First-principles data

freestanding (101)-oriented tetragonal HfO2 (P42/nmc) thin film with a thickness of 6 cation layers, indexed on a 3.6 × 3.6 × 5.2 Å cell, bare, doped with 1 La for Hf and 1 F for O per 45 Å² cell, dopants in the middle layers by r²SCAN+rVV10 (remark: not checked against measurements; the doped film is only metastable) -> ⟨ECoN⟩ of La 7.8, mean La–ligand bond length 2.426 Å, ⟨q_Bader⟩ of La 2.15 e, mean number of cations bound to F 3, mean F–ligand bond length 2.250 Å, ⟨q_Bader⟩ of F -0.80 e